DFT results

With r2SCAN, we obtain for a thin film exposing the (110) face of Al3CuFe2 (≈8 Å thick, Cu → Ag substitution at the outermost Cu sites) (remark: doubtful) an E_vac − E_F of 4.54 eV.